Computed values

[r2SCAN] TaFeRuGe (F-43m): mean Bader basin volume (Ta) = 13.2 Å³, mean Bader basin volume (Fe) = 11.8 Å³, mean Bader basin volume (Ru) = 16.8 Å³, mean Bader basin volume (Ge) = 14.4 Å³
[r2SCAN] BaPtO2 (Cmcm): mean Bader basin volume (Ba) = 25.1 Å³, mean Bader basin volume (Pt) = 20.7 Å³, mean Bader basin volume (O) = 13.6 Å³